{"formula": "CuAuSn", "sg": "I4/mmm", "xc": "RPBE", "remark": "not checked against measurements", "ρ₀λ product along a (constant mean free path approximation) [×10⁻¹⁶ Ω m²]": 9.89, "product of bulk resistivity and electron mean free path for current along c, with constant mean free path [×10⁻¹⁶ Ω m²]": 14.2, "orientation-averaged ρ₀λ figure of merit in the constant-mean-free-path approximation [×10⁻¹⁶ Ω m²]": 11.0}
{"formula": "fluorite-type PtGa2", "sg": "Fm-3m", "case": "structure optimized with r2SCAN", "xc": "r²SCAN", "ρ₀λ figure of merit in the constant-mean-free-path approximation [×10⁻¹⁶ Ω m²]": 8.13}
{"formula": "Y2RhSi3", "sg": "P63/mmc", "case": "structure optimized with r2SCAN", "xc": "LAK", "ρ₀λ product along a (constant mean free path approximation) [×10⁻¹⁶ Ω m²]": 34.9, "product of bulk resistivity and electron mean free path for current along c, with constant mean free path [×10⁻¹⁶ Ω m²]": 24.8, "resistivity-mean free path product ρλ in the constant-λ approximation (from the orientationally averaged conductivity) [×10⁻¹⁶ Ω m²]": 30.7}
{"formula": "Al", "sg": "Fm-3m", "case": "r2SCAN structure", "xc": "GGA-PBEsol", "ρ₀λ figure of merit in the constant-mean-free-path approximation [×10⁻¹⁶ Ω m²]": 5.03}
{"formula": "pyrite-type PtBi2", "sg": "Pa-3", "case": "structure optimized with r2SCAN", "xc": "r2SCAN + SOC", "remark": "without dispersion, so weakly bound layers or chains may lie too far apart", "ρ₀λ figure of merit in the constant-mean-free-path approximation [×10⁻¹⁶ Ω m²]": 58.3}
{"formula": "MgNi3B2", "sg": "P6422", "case": "structure optimized with r2SCAN", "xc": "LAK", "ρ₀λ product along a (constant mean free path approximation) [×10⁻¹⁶ Ω m²]": 57.2, "product of bulk resistivity and electron mean free path for current along c, with constant mean free path [×10⁻¹⁶ Ω m²]": 27.6, "resistivity-mean free path product ρλ in the constant-λ approximation (from the orientationally averaged conductivity) [×10⁻¹⁶ Ω m²]": 42.2}
{"formula": "YRh3C", "sg": "Pm-3m", "case": "structure optimized with r2SCAN", "xc": "HSE", "ρ₀λ figure of merit in the constant-mean-free-path approximation [×10⁻¹⁶ Ω m²]": 74.9}
{"formula": "A15 Mo3Si", "xc": "r2SCAN + SOC", "remark": "not checked against measurements", "ρ₀λ figure of merit in the constant-mean-free-path approximation [×10⁻¹⁶ Ω m²]": 9.71}
{"formula": "Y3Au2", "sg": "P4/mbm", "case": "r2SCAN structure", "xc": "GGA-PBEsol", "ρ₀λ product along a (constant mean free path approximation) [×10⁻¹⁶ Ω m²]": 24.7, "product of bulk resistivity and electron mean free path for current along c, with constant mean free path [×10⁻¹⁶ Ω m²]": 17.9, "resistivity-mean free path product ρλ in the constant-λ approximation (from the orientationally averaged conductivity) [×10⁻¹⁶ Ω m²]": 21.9}
{"formula": "half-Heusler MgPtSb", "sg": "F-43m", "xc": "TASK", "remark": "not checked against measurements", "ρ₀λ figure of merit in the constant-mean-free-path approximation [×10⁻¹⁶ Ω m²]": 11.6}
{"formula": "A15 Nb3Te", "case": "structure optimized with r2SCAN", "xc": "r²SCAN", "ρ₀λ figure of merit in the constant-mean-free-path approximation [×10⁻¹⁶ Ω m²]": 12.9}
{"formula": "CaIr3Si7", "sg": "R-3c", "case": "structure optimized with r2SCAN", "xc": "LAK", "ρ₀λ product along a (constant mean free path approximation) [×10⁻¹⁶ Ω m²]": 26.8, "product of bulk resistivity and electron mean free path for current along c, with constant mean free path [×10⁻¹⁶ Ω m²]": 49.3, "resistivity-mean free path product ρλ in the constant-λ approximation (from the orientationally averaged conductivity) [×10⁻¹⁶ Ω m²]": 31.6}